Calculated properties

| compound | symmetry | functional | remark | net spin moment [μB per atom] |
|---|---|---|---|---|
| tetragonal barium copper sulfide (BaCu4S4) | I4/m, No. 87 | r2SCAN | - | 0.00 |
| PtIn31Sb32 | P-43m | r2SCAN+rVV10 | - | 0.00 |
| orthorhombic intermetallic Sm2Ni2Hg | Cmmm, No. 65 | r2SCAN | 4f moments left out | 0.00 |
| monoclinic scandium hafnium silicide (ScHf3Si4) | Pm, No. 6 | r2SCAN+rVV10 | - | 0.00 |
| NaV4O8 | Cm | HSE06 | - | 0.38 |
| orthorhombic sodium barium silicide (Na2BaSi4) | Ima2, No. 46 | r2SCAN | - | 0.00 |
| orthorhombic indium aluminum nitride (InAl2N3) | Cmc2_1, No. 36 | r2SCAN+rVV10 | - | 0.00 |
| chalcopyrite magnesium germanium arsenide | - | HSE06 | - | 0.00 |
| HgZn16Be15Te32 | I-4m2 | HSEsol | - | 0.00 |
| monoclinic Ag2CdSiS4 | Pc, No. 7 | r2SCAN | - | 0.00 |
| monoclinic intermetallic Ho4Ni10Ga21 | C2/m, No. 12 | r2SCAN | 4f moments left out | 0.00 |
| tetragonal intermetallic HfCu2Al5 | I4/mmm, No. 139 | r2SCAN | - | 0.00 |